First-principles data

c-boron nitride, point defect Nb_B; hybrid DFT (HSE06); max. stable charge state q 2 e; lowest charge state that is stable 0.00 e
GaAlSb2 (space group P-4m2), Cr on Ga's site, an ordered alloy; hybrid DFT (HSE06) (remark: this method missed its lab check); max. stable charge state q 0.00 e
monoclinic Al7BN8 (space group Cm, No. 8), point defect Co_i, ordered alloy; r2SCAN with HSE06 band edges (remark: a lower state may be missing; a further charge may be stable); max. stable charge state q 3 e; lowest charge state that is stable -1 e
3R-MoS2 (space group R3m), Bi on S's site, on the 3a site with 3 Mo neighbours at a mean 2.40 Å; hybrid DFT (HSE06) (remark: not checked against measurements); max. stable charge state q 0.00 e; lowest charge state that is stable -1 e
rock-salt PbSe (space group Fm-3m), interstitial H; hybrid DFT (HSE06) (remark: a charge may not be stable; a further charge may be stable; this method missed its lab check); max. stable charge state q 1 e; lowest charge state that is stable -1 e
Ga3AlP4 (space group P-43m), interstitial Na, an ordered alloy; r2SCAN with HSE06 band edges (remark: a lower state may be missing); max. stable charge state q 1 e; lowest charge state that is stable 0.00 e
Ga7AlAs8 (space group F-43m), I on As's site, an ordered alloy, on the 16e site with 1 Al + 3 Ga neighbours at a mean 2.45 Å; DD-RSH-CAM (remark: a further charge may be stable); max. stable charge state q 2 e; lowest charge state that is stable 0.00 e
rutile GeO2 (space group P42/mnm), C on O's site; r2SCAN with HSE06 band edges; max. stable charge state q 6 e